First-principles data

Formula, Theory, Remark, log10 of the reaction efficiency k/k_coll at 100 °C in the high-pressure limit, log10 of the reaction efficiency k/k_coll at 200 °C in the high-pressure limit, log10 of the reaction efficiency k/k_coll at 300 °C in the high-pressure limit, log10 of the reaction efficiency k/k_coll at 400 °C in the high-pressure limit
the gas-phase silylation SiF4 + Si2Cl6 → SiCl3SiF3 + SiCl3F, transition-state theory with Eckart tunneling on ωB97M-V//ωB97X-D3(BJ), not checked against measurements, -46.0, -37.4, -31.7, -27.7
gas-phase ligand exchange Ti(N(CH3)2)3Cp + Al(CH3)3 → Ti(N(CH3)2)2(CH3)Cp + Al(N(CH3)2)(CH3)2, transition-state theory with Eckart tunneling on ωB97M-V//ωB97X-D3(BJ), "not checked against measurements; overstated, as the saddle lies below the reactants", -8.7, -8.6, -8.5, -8.4